According to PBEsol, AuCuHfTi(110) (space group P4mm, tetragonal) (film thickness 11.6 Å) has a density of states within about 0.2 eV of the Fermi energy of 0.715 states/eV per atom. According to HSE06, IrMo3Pt2(100) (space group P2/m, monoclinic) (film thickness 4.9 Å) has a density of states within about 0.2 eV of the Fermi energy of 0.540 states/eV per atom. At the vdW-DF level, Mn2CrCGe (space group I4/mcm) shows a density of states within about 0.2 eV of the Fermi energy of 0.788 states/eV per atom, a spin polarization near the Fermi level of -18.82 % and a maximum site-projected spin moment of 1.381 μB. According to OFR2, CoCuSn4 (space group P4/mmm, tetragonal) has a density of states within about 0.2 eV of the Fermi energy of 0.430 states/eV per atom.